First-principles data

Calculations on a freestanding (001)-oriented monoclinic ZrO2 (P21/c) thin film with a thickness of 6 cation layers (2×1 cell, bare, doped with 2 Ga for Zr and 1 O vacancy per 54 Å² cell, dopants in the outermost cation layer) with r2SCAN+rVV10 (remark: not checked against measurements) yield a solution energy (taking up β-Ga2O3 and giving off monoclinic ZrO2) of 0.000 eV per Ga and a change on doping in the vacuum-level step (face near the dopants minus far face) of -0.03 eV.